Computed values

| formula | symmetry | functional | direct absorption edge (α = 1 μm⁻¹) [eV] | calculated energy difference ΔE (absorption onset minus band gap) [eV] | direct absorption edge (α = 10 μm⁻¹) [eV] | absorption coefficient at 589 nm from direct transitions [per μm] | theoretical maximum power conversion efficiency of a 0.5 μm thick solar cell from direct absorption [%] |
|---|---|---|---|---|---|---|---|
| CsScCl2F2 | P4/mmm | r2SCAN+rVV10 shifted to the HSE06 gap | 6.23 | 0.05 | 6.29 | 0.00 | 0.0 |
| Ruddlesden-Popper NaYTiO4 | Pbcm | r2SCAN shifted to the HSE06 gap | 4.32 | 0.16 | 5.65 | 0.00 | 0.0 |
| C2H4N6O4 | P-1 | r2SCAN+rVV10 shifted to the HSE06 gap | 3.88 | 0.02 | 3.90 | 0.00 | 0.1 |
| GeVO4 | Cmmm | r2SCAN+U shifted to the HSE06 gap | 3.00 | 0.03 | 3.06 | 0.00 | 4.2 |